First-principles data

[DFT-LDA] BaZrO3 perovskite (1 Y replacing Zr, 1 H interstitial, 8-f.u. cell), lowest-energy config. found, stress = 0, SG P1, pseudocubic a ≤ b ≤ c, single domain, 0 K, const. strain (remark: not checked against measurements; the cell is polar, so this may be a frozen ferroelectric's response): ε_r along b between E = −1 and +1 MV/cm = 52.7, b-axis induced polarization at E = 1 MV/cm (stiffer bias polarity) = 4.50 μC/cm², stored energy density U under an electric field of 1 MV/cm in the less polarizable sense along b = 2.24 J/cm³, induced polarization ΔP at E = 1 MV/cm in the more polarizable sense of b = 4.66 μC/cm², volumetric capacitive energy density at 1 MV cm⁻¹ along b, for the field sign giving the larger induced polarization = 2.33 J/cm³
[DFT-LDA] 16-formula-unit rock-salt MgO supercell with 1 Li_Mg and 1 F_O, minimum-energy arrangement found, unstressed, SG I4mm, axes of the pseudocubic cell labeled a ≤ b ≤ c, single domain, T = 0 K, fixed strain (remark: not checked against measurements; r2SCAN+rVV10 misses the rise in permittivity seen in real (Be,Mg)O films): secant permittivity along c between ±1 MV/cm = 9.76, induced polarisation along the c axis at 1 MV/cm = 0.78 μC/cm², volumetric capacitive energy density at 1 MV cm⁻¹ along c = 0.39 J/cm³
[GGA-PBEsol] a (110) superlattice of perovskite SrTiO3 and SrHfO3, 1 and 3 cation planes in turn, stress-free, space group P21, pseudocubic axes a ≤ b, single domain at 0 K and fixed strain (remark: not checked against measurements; the cell is polar, so this may be a frozen ferroelectric's response; omits the quantum motion that keeps real SrTiO3 non-polar): ε_r (E ⊥ layers, between ±1 MV/cm) = 40.6, field-induced out-of-plane polarization at 1 MV/cm = 3.51 μC/cm², energy storage density (ESD) for a cross-plane field of 1 MV/cm = 1.75 J/cm³
[r2SCAN+rVV10 with PBEsol's Born charges and ε∞] BaTiO3 in the perovskite structure with 1 Na and 1 F substituting for Ba and O, respectively, per 8 f.u., lowest-energy config. found, stress = 0, SG P1, pseudocubic a ≤ b ≤ c, single domain, 0 K, const. strain (remark: this method missed its lab check; functionals give different space groups; the cell is polar, so this may be a frozen ferroelectric's response): effective dielectric constant along the a axis over a ±1 MV/cm field range = 210, field-induced polarization along a at 1 MV/cm (stiffer sense) = 16.64 μC/cm², a-axis stored energy density U at 1 MV/cm for the stiffer polarity = 4.84 J/cm³
[r2SCAN+rVV10 with PBEsol's Born charges and ε∞] SrTiO3 in the perovskite structure with 1 Ba and 1 Zr substituting for Sr and Ti, respectively, per 8 f.u., one quasi-random cell, stress-free, space group R3, pseudocubic axes a ≤ b ≤ c, single domain at 0 K and fixed strain (remark: this method missed its lab check; seems to include a switch that may be irreversible; the cell is polar, so this may be a frozen ferroelectric's response; omits the quantum motion that keeps real SrTiO3 non-polar): secant permittivity along c between ±1 MV/cm = 229, induced polarization at 1 MV/cm in the stiffer direction along the c axis = 5.95 μC/cm², W_st at 1 MV/cm (along c, stiffer sense) = 2.69 J/cm³, P_ind (1 MV/cm, c axis, softer polarity) = 34.35 μC/cm², U_stored (E = 1 MV/cm, E ∥ c, softer polarity) = 6.89 J/cm³
[GGA-PBEsol] BaTiO3 in the perovskite structure with 4 La and 4 Ga substituting for Ba and Ti, respectively, per 8 f.u., one quasirandom cell, stress-free, Cc space group, pseudocubic axes ordered a ≤ b ≤ c, monodomain, 0 K, strain fixed (remark: the same calculation in r2SCAN+rVV10 missed its lab check; the cell is polar, so this may be a frozen ferroelectric's response): ε_r along b between E = −1 and +1 MV/cm = 75.4, b-axis induced polarization at E = 1 MV/cm (stiffer bias polarity) = 6.11 μC/cm², stored energy density U under an electric field of 1 MV/cm in the less polarizable sense along b = 2.87 J/cm³, induced polarization ΔP at E = 1 MV/cm in the more polarizable sense of b = 7.06 μC/cm², volumetric capacitive energy density at 1 MV cm⁻¹ along b, for the field sign giving the larger induced polarization = 3.37 J/cm³
[DFT-LDA] anatase-type TiO2 with Ti-site co-doping by 1 Zn and 2 Ta per 16 formula units, space group P-4m2, lowest-energy configuration sampled, fully relaxed at zero pressure, a ≤ b in the parent anatase frame, single domain, strain held fixed, 0 K (remark: the same calculation in r2SCAN+rVV10 missed its lab check): ε_r along b between E = −1 and +1 MV/cm = 49.4, b-axis polarization induced by an electric field of 1 MV/cm = 4.29 μC/cm², energy-storage density W at E = 1 MV/cm (E ∥ b) = 2.13 J/cm³
[r2SCAN+rVV10 with PBEsol's Born charges and ε∞] perovskite CaTiO3 with 1 Ce for Ti in 8 formula units, stress-free, space group P1, pseudocubic axes a ≤ b ≤ c, single domain at 0 K and fixed strain (remark: this method missed its lab check; seems to include a switch that may be irreversible; the cell is polar, so this may be a frozen ferroelectric's response; r2SCAN+rVV10 overestimates undoped CaTiO3's permittivity): effective dielectric constant along the a axis over a ±1 MV/cm field range = 118, field-induced polarization along a at 1 MV/cm (stiffer sense) = 6.58 μC/cm², a-axis stored energy density U at 1 MV/cm for the stiffer polarity = 3.41 J/cm³, electric-field-induced polarisation at 1 MV/cm along the softer of the ±a directions = 14.13 μC/cm², stored energy density at 1 MV/cm along a (softer field polarity) = 3.45 J/cm³
[r2SCAN+rVV10 with PBEsol's Born charges and ε∞] Ruddlesden-Popper Sr4Ti3O10 supercell (2 f.u.) in which Ba replaces 1 of the Sr atoms, stress-free, space group Amm2, the ideal Ruddlesden-Popper cell's axes a ≤ b, single domain at 0 K and fixed strain (remark: this method missed its lab check): ε_r along b between E = −1 and +1 MV/cm = 161, b-axis polarization induced by an electric field of 1 MV/cm = 14.12 μC/cm², energy-storage density W at E = 1 MV/cm (E ∥ b) = 5.06 J/cm³
[GGA-PBEsol] BaTiO3 in the perovskite structure with 4 Na and 4 Ta substituting for Ba and Ti, respectively, per 8 f.u., one quasirandom cell, stress-free, Cc space group, pseudocubic axes ordered a ≤ b ≤ c, monodomain, 0 K, strain fixed (remark: the same calculation in r2SCAN+rVV10 missed its lab check; the cell is polar, so this may be a frozen ferroelectric's response): effective dielectric constant along the a axis over a ±1 MV/cm field range = 113, field-induced polarization along a at 1 MV/cm (stiffer sense) = 8.39 μC/cm², a-axis stored energy density U at 1 MV/cm for the stiffer polarity = 3.84 J/cm³, electric-field-induced polarisation at 1 MV/cm along the softer of the ±a directions = 11.51 μC/cm², stored energy density at 1 MV/cm along a (softer field polarity) = 5.42 J/cm³
[r2SCAN+rVV10 with PBEsol's Born charges and ε∞] anatase-based superlattice with TiO2 and HfO2 layers parallel to the (100) plane, 3 and 1 cation planes in turn, stress-free, space group P21/m, the ideal anatase cell's axes, single domain at 0 K and fixed strain (remark: this method missed its lab check): ε_r (E ⊥ layers, between ±1 MV/cm) = 80.3, field-induced out-of-plane polarization at 1 MV/cm = 7.02 μC/cm², energy storage density (ESD) for a cross-plane field of 1 MV/cm = 3.33 J/cm³
[GGA-PBEsol] perovskite superlattice with SrTiO3 and SrZrO3 layered parallel to the (110) plane, m = 1, n = 3 alternating cation planes, zero-stress cell, space group P21, pseudocubic axes with a ≤ b, one domain, 0 K, fixed strain (remark: not checked against measurements; the cell is polar, so this may be a frozen ferroelectric's response; omits the quantum motion that keeps real SrTiO3 non-polar): ε_r (E ⊥ layers, between ±1 MV/cm) = 49.2, field-induced out-of-plane polarization at 1 MV/cm = 4.27 μC/cm², energy storage density (ESD) for a cross-plane field of 1 MV/cm = 2.14 J/cm³